DFT results

Crystal & Symmetry & System & Method & Remark & Result \\
\hline
amorphous In-Ga oxide (In:Ga = 1:5) & - & O atom (bonded to 3 Ga; 2.72 Å from the defect) at an O vacancy (charge 0; the missing O was bonded to 4 Ga; nearest metals Ga at 1.9 Å, Ga at 1.9 Å, Ga at 2.4 Å, Ga at 2.8 Å and Ga at 3.1 Å) & LAK on r2SCAN geometries & such values missed their lab check; a learned potential made the glass; includes a lasting rearrangement of the glass & ¹⁷O quadrupolar coupling constant C_Q 6.53 MHz \\
InGaZnO4:Ce (R3m, 11.1% substitution on the Zn site, [Ce] = 1.4×10²¹ cm⁻³) & - & crystal with Ga and Zn in separate layers, periodic array of neutral dopants, at the undoped r2SCAN lattice, no spin-orbit coupling & HSE06 on r2SCAN geometries & not checked against measurements; unreliable, as the coarse k-mesh may polarize the carriers falsely & E_v(minority spin) − E_v(majority spin) 0.001 eV; energy of the minority-spin conduction band edge relative to the majority-spin edge -0.001 eV \\
one Ar atom on free-standing graphene with a trivacancy & - & at the transition state for passing through & r2SCAN+rVV10 & - & ω_max of the guest (harmonic, fixed sheet) 504 cm⁻¹; wavenumber of the guest's 2nd highest vibration in the harmonic approximation (sheet immobilised) 315 cm⁻¹; imaginary wavenumber of the unstable mode along the path with the membrane kept stationary 162 cm⁻¹ \\
bare Ru(0001) surface & - & reaction CoCp2 → Co(C5H5)* + C5H5* (dissociative adsorption), 1.01 nm² cell & r2SCAN+rVV10 & the saddle may be that of another motion & TS bond length r(Co–C), shortest of 5 bonds broken in the reaction 2.07 Å; TS bond length r(Co–C), longest of 5 bonds broken in the reaction 3.70 Å; minimum possible magnitude of the imaginary frequency at the saddle point 42 cm⁻¹ \\
diamond (carbon) & - & substitutional Ga, charge +1, spin 1, about C3v symmetry & DD-PBE0 on HSE06 geometries & such values missed their lab check; probably depends on the cell's size; not corrected for spin contamination & spin-spin dipolar zero-field splitting parameter D 1202 MHz; magnitude of the transverse zero-field splitting from dipolar spin-spin coupling alone 0.00 MHz \\
reconstructed bare β-Si3N4(0001) & - & one impact of a neutral 25 eV He atom, incident along the normal, on a line that passes 1.78 Å from N 0.8 Å below the top and 0.46 Å from Si 1.9 Å below the top, slab at 0 K, depths below the host's highest atom, negative above it & r2SCAN molecular dynamics & the pseudopotentials make the closest collision's repulsion too low; one trajectory, not a mean & depth of the projectile at t = 11.3 fs 1.41 Å; depth of the projectile at t = 13.9 fs 1.37 Å; depth of the projectile at t = 21 fs 1.07 Å; depth of the projectile at t = 28.6 fs 0.48 Å; depth of the projectile at t = 35.6 fs -0.66 Å; depth of the projectile at t = 42.5 fs -1.82 Å \\
amorphous GeSe & - & reaction Ge-Se + HCl → Ge-Cl + H-Se of one molecule with one Ge-Se bond, at one 2.48 Å bond picked for a low product, with the attacked Ge bonded to 2 Se and 2 Ge, and the leaving Se to 2 Ge at an angle of 86° to the bond & PBE0-D3(BJ) on r2SCAN+rVV10 geometries & a learned potential made the glass & computed E_g (Γ point, unreacted cell without the molecule) 1.92 eV \\
α-aluminum oxide & R-3c & Rh replacing Al, charge -2, spin 1, about C3 symmetry, nucleus: Rh with 6 O at 2.13 to 2.27 Å, part of the defect and with the most spin & PBEsol on HSE06 geometries & transition-metal guests' couplings missed their lab check; the orbital term is left out, and may be large & ¹⁰³Rh isotropic hyperfine coupling constant A_iso 42.1 MHz; anisotropic ¹⁰³Rh hyperfine constant b (A∥ = a + 2b) 1.46 MHz \\
MoSi2 & I4/mmm & cleavage through a sheet of P on Si sites in the (001) plane, C11b structure, 2.44 P per nm² or 1 per 4 primitive cells of the plane, neutral cell, cut between atomic planes 1.33 Å apart, with Si outermost on both sides & RPBE on rescaled r2SCAN geometries & not checked against measurements & change in relaxed work of separation per P atom (bulk-to-surface segregation energy, negative if embrittling) -0.99 eV; relative change in relaxed cleavage energy compared with the pristine crystal -8.7 %; ideal work of separation to form two relaxed surfaces 3.97 J m⁻² \\
free-standing HfO2 slab (parent phase: cubic Fm-3m, orientation: (111), cation layers: 5) & - & with 2 × (O replaced by NH) on each face per 44 Å² cell & PBEsol on r2SCAN+rVV10 geometries & not checked against measurements; the film left that phase as it relaxed, and what it became depends on the search; the bare film was held to its symmetry & energy of reaction of the bare film with NH3 to release H2O, per O replaced by NH (exothermic if negative) 0.763 eV \\
clean (-111) face of ZrO2 in the monoclinic phase & - & surface Zr atom (bonded to 5 O, and to C of the adsorbate; 0.9 Å below the adsorbate-free surface's top heavy atom) beside the adsorbed product of the step ZnEt* → Zn* + Et* (earlier: ZnEt2 dissociates at its bond to Et), coverage 0.75 per nm² & PBEsol ΔSCF on r2SCAN+rVV10 geometries & its lab check passed, but had no case like this; its calibration, in a metal, may not carry over; the product may have lower forms; less sure for a transition metal in a compound & Zr 3d5/2 BE (vs. E_vac of the adsorbate-free surface, one-point calibration to experiment) 186.35 eV \\
α-In2Se3-type monolayer of Ga2SeTe2 (Se-Ga-Te-Ga-Te from the bottom) & - & relaxed from a polar start, fourfold metal below and sixfold above & DFT-LDA & not checked against measurements; another form is lower than the polar one & in-plane lattice constant 3.899 Å \\
cubic vanadium nitride (VN) & Fm-3m & in shear on (110) along [1-10], other stresses relaxed & DFT (r2SCAN) & in r2SCAN the structure is unstable, or nearly so, even before it's strained; run without spin, though a magnetic state lies lower at the highest stress & strain normal to the shear plane at 1.4% shear strain 0.0 %; strain normal to the shear plane at 3.5% shear strain 0.2 %; strain normal to the shear plane at 7% shear strain 0.8 %; strain normal to the shear plane at 10.5% shear strain 1.7 %; strain normal to the shear plane at 14% shear strain 3.0 %; strain normal to the shear plane at 17.5% shear strain 4.6 % \\
orthorhombic titanium monosilicide (TiSi) & Pnma & interstitial I, most stable site, I taken from I2 gas & r2SCAN+rVV10 on rescaled r2SCAN geometries & not checked against measurements; the lowest interstitial has a host atom off its site, which may take a high barrier to reach; in the undisturbed crystal it would dissolve less, bind to vacancies much more strongly and perhaps move faster; the small cell strains the interstitial, raising its energy & solution energy E_sol excluding zero-point energy 8.06 eV; energy of solution corrected for zero-point vibrations using r2SCAN frequencies 8.08 eV \\
near-interface oxygen interstitial in a-HfO2/ML-MoS2 & - & 0.1 Å into the monolayer MoS2 from interface 1, bonded to 1 S at charge 0, bonded to 1 H + 1 Hf at charge -2, Fermi level at the VBM of monolayer MoS2, against O2 molecules & HISS & one site in one model; the defect moves or rebonds away from this site; not checked against measurements & E_form(q = -2) 2.76 eV \\
GaN & P63mc & interstitial Ni at the threading edge (a-type) dislocation, Burgers vector 1/3⟨11-20⟩, line along [0001], glide plane (1-100), core structure: 5/7 ring, one defect per 10.4 Å of line & DFT (r2SCAN) & this method missed its lab check in Si; an electronic state is unsure & defect–dislocation binding energy at E_F = E_V + 1.14 eV, positive for attraction 4.14 eV; defect–dislocation binding energy at E_F = E_V + 1.99 eV, positive for attraction 4.50 eV \\